Calculated properties

According to DFT-r2SCAN, Ti substituting for Si at the coincidence interface of C54 TiSi2(001) with bcc Ta(110) (one antisite atom per 1.18 nm², matched at 6:15 surface cells, rotated by 10.7°, Ta strained by 1.6% and 0.2%, with a the shortest axis and c the longest) (remark: not checked against measurements; an idealized interface, with no sites tried inside the Ta; the conductor would break within itself first) has a ΔE_seg (free surface) for an antisite atom moving from a bulk TiSi₂ substitutional site onto the TiSi₂ fracture surface, negative if bound of -1.96 eV.